Calculated properties

We ran PET-OMat-S (machine-learned potential) on ordered Hf$_{0.5}$Zr$_{1.5}$Cu (space group P2/m, #10) and found that its lowest zone-center optical phonon frequency (negative if imaginary) is 63.47 cm⁻¹.
When NbZrSr$_2$O$_6$ (space group P4/mmm, #123) is calculated with SevenNet-0 (machine-learned potential), the lowest zone-center optical phonon frequency (negative if imaginary) is -38.63 cm⁻¹.